Q: What does DFT (r2SCAN) give for La₂Ga₃Ge₄ (#64)?
A: The unscreened free-carrier plasma energy ħω_p is 3.33 eV, the lowest of the three principal unscreened plasma energies is 1.29 eV, the energy of the lowest plasmon mode is 14.13 eV, the plasmonic quality factor −ε1/ε2 at 633 nm is 0.12, the solar absorptivity of the opaque material is 34 % and the T_lum (film thickness 10 nm) is 13 %.

Q: What does DFT (r2SCAN) give for Ti(TeO₃)₂ (#14)?
A: The G is 26.3 GPa, the elastic modulus (E) is 65.2 GPa, the Poisson's ratio is 0.24, the mass per unit volume is 4.80 g cm⁻³, the hydrostatic bulk modulus is 35.3 GPa and the universal anisotropic index is 3.1.

Task: estimate the DFT (r2SCAN) result for NbTcP (Pnma).
Answer: interband part of Im ε(ω) at a photon energy of 0.5 eV 60, interband part of Im ε(ω) at a photon energy of 0.75 eV 49, interband part of Im ε(ω) at a photon energy of 1 eV 51, interband part of Im ε(ω) at a photon energy of 1.25 eV 42, interband part of Im ε(ω) at a photon energy of 1.5 eV 29 and interband part of Im ε(ω) at a photon energy of 2 eV 27

Q: What does DFT (r2SCAN) give for Hf₄PtAg (#123)?
A: The maximum ρλ over the transport axes is 32.8 ×10⁻¹⁶ Ω m².